First-principles data

Hf₂Se₃ [C2/c, #15], (010) slab, 11.1 Å thick film / DFT (LDA) / density of states within about 0.2 eV of the Fermi level: 0.568 states/eV per atom
CaPtAl4 [Cmcm], (110) surface, 12.1 Å film / vdW-DF-cx / density of states within about 0.2 eV of the Fermi level: 0.370 states/eV per atom
ordered Sr₀.₅Ca₁.₅Zn [P4/mmm, #123] / hybrid DFT (HSE06) / density of states within about 0.2 eV of the Fermi level: 0.661 states/eV per atom
Mg₅AgIn₄ [P4/mmm, #123], (110) slab, 9.2 Å thick film / DFT (LDA) / density of states within about 0.2 eV of the Fermi level: 0.430 states/eV per atom
Ta₄AlSi [I422, #97], (100) slab, 9.3 Å thick film / HSE12s / density of states within about 0.2 eV of the Fermi level: 0.643 states/eV per atom
Zr₂PdAl [P4/mmm, #123], (110) slab, 4.2 Å thick film / DFT (LDA) / density of states within about 0.2 eV of the Fermi level: 1.651 states/eV per atom
Hf2ZrNbN4 [R-3m], (11-20) surface, 7.9 Å film / MS-B86bl / density of states within about 0.2 eV of the Fermi level: 0.470 states/eV per atom
AgAuPdSn [F-43m, #216], (110) slab, 4.6 Å thick film / r2SCAN+rVV10 (remark: doubtful) / density of states within about 0.2 eV of the Fermi level: 0.442 states/eV per atom
VMoP₂ [P-3m1, #164], (10-10) slab, 8.1 Å thick film / DFT (PBEsol) / density of states within about 0.2 eV of the Fermi level: 0.728 states/eV per atom
YSc₃Ni₄ [R-3m, #166] / GAM / density of states within about 0.2 eV of the Fermi level: 0.689 states/eV per atom
Mn₃Sn [P6₃/mmc, #194], (10-10) slab, 9.3 Å thick film / DFT (r2SCAN) / density of states within about 0.2 eV of the Fermi level: 0.717 states/eV per atom / spin polarisation near the Fermi level: -43.55 % / largest spin moment on one atom: 4.235 μB
RuRh₂Pt₆ [C2/m, #12], (100) slab, 8.2 Å thick film / hybrid DFT (HSE06) / density of states within about 0.2 eV of the Fermi level: 1.111 states/eV per atom